Computed values

crystal, space group, case, method, remark, result
PdAuCu3, C2/c, -, MACE-MPA-0 (machine-learned potential), -, volume per atom 14.0 Å³ per atom
CrPb4S2Te3, I4mm, -, PET-OMat-S (machine-learned potential), without LO-TO splitting, ω_max(Γ) 211 cm⁻¹
CoNi2Ga, P4/mmm, -, TM, -, magnetic moment per atom 0.52 μB per atom
Rb2Sc2Bi2S, I4/mmm, -, r²SCAN+rVV10, -, formation enthalpy -1.18 eV atom⁻¹
Ga5N2Sb3, Cm, -, r²SCAN, -, volume per atom 20.6 Å³ per atom
NbMnPtAl, F-43m, -, RPA@PBEsol, doubtful: it includes the strain energy of another functional's geometry, formation enthalpy -0.40 eV atom⁻¹
Ta8W, I4/mmm, +5.4% shear strain between [100] and [001], MS-PBEl, -, calculated E_gap 0.00 eV
SrMg4Ge3, P4/mmm, -, MS-PBEl, -, formation enthalpy -0.38 eV atom⁻¹